compound	symmetry	functional	remark	result
LuNi4Ga	F-43m	hybrid DFT (HSE06)	-	calculated energy band gap 0.00 eV
Cs₂CaBrClI₂	Immm	DFT (PBEsol)	-	Hill shear modulus 6.62 GPa; Young's modulus (Voigt–Reuss–Hill average) 17.36 GPa; highest Γ-point phonon frequency of the simulation cell 253.4 cm-1; mixing energy relative to Cs₂CaCl₂I₂ and Cs₂CaBr₂I₂ in the I4/mmm structure 0.856 meV/atom; ν_VRH 0.312; longitudinal wave speed cL in a polycrystal 2.493 km s⁻¹
InGaO₃	R32	DFT (r2SCAN)	without LO-TO splitting	highest Γ-point phonon frequency 647 cm-1
Mn₂CoIn	F4̄3m	hybrid DFT (HSE06)	not the ground state	volume per atom 17.0 Å³ per atom